When a neutral $\mathrm{Va_{Sr}}$ center in NiSr$_{2}$H$_{5}$ (I4mm, no. 107) (32-atom host supercell) is calculated with DFT (r2SCAN), the average outward relaxation of the first-neighbor shell around the defect is 0.134 Å and the largest atomic shift in the host crystal is 0.305 Å.
When a neutral $\mathrm{Au_{Cu}}$ center (13-fold site) in Cu$_{3}$Au$_{4}$ (I4/mmm, no. 139) (35-atom simulation cell, Cu-rich chemical potentials) is calculated with PET-OMAD-S (machine-learned potential), the energy of formation is 0.13 eV.
When a $\mathrm{Sn_{As}}$ center (site 1 of 6) in ordered In$_{0.625}$Ga$_{0.375}$As (Pmm2, no. 25) (site fraction 1/16) is calculated with DFT (r2SCAN), the lattice parameter along the a axis is 4.182 Å, the unit-cell edge length b is 8.436 Å, the unit-cell parameter c is 12.10 Å, the mean dopant–neighbour distance over the 4 closest atoms is 2.675 Å and the relative change in mean atomic volume is 1.771 %.
We ran MACE-MPA-0 (machine-learned potential) on a neutral $\mathrm{Cu_{Co}}$ center in Al$_{6}$Cu$_{2}$CoIr (P3m1, no. 156) (40-atom simulation cell, with respect to the elemental phases) and found that its energy of formation is 0.84 eV.
We ran MACE-MPA-0+D3(BJ) (machine-learned potential) on a $\mathrm{Y_{Zr}}$ center in ZrGeSSe$_{3}$ (Cmc2$_{1}$, no. 36) (site fraction 1/6) and found that its substitutional energy is -0.23 eV.
We ran TM on a $\mathrm{Cd_{Zn}}$ center (site 2 of 3) in GaZn$_{5}$Ca$_{6}$ (C2/m, no. 12) (site fraction 1/15) and found that its electronic density of states near the Fermi level (within about 0.4 eV) is 0.613 states/eV per atom.
When a neutral $\mathrm{Va_{Ba}}$ center in InSrBa$_{2}$O (P4/mmm, no. 123) (40-atom host supercell) is calculated with HSE03, the electronic density of states near the Fermi level (within about 0.4 eV) is 0.587 states/eV per atom.
We ran optPBE-vdW on a $\mathrm{Bi_{As}}$ center (site 1 of 3) in Ni$_{3}$MnCa$_{2}$As$_{4}$ (C222, no. 21) (site fraction 1/12) and found that its electronic density of states near the Fermi level (within about 0.4 eV) is 0.525 states/eV per atom, its spin polarization around the Fermi energy is 2.63 %, its total spin magnetic moment of the cell is 10.15 Bohr magnetons and its highest spin magnetic moment among all atomic sites is 3.174 Bohr magnetons.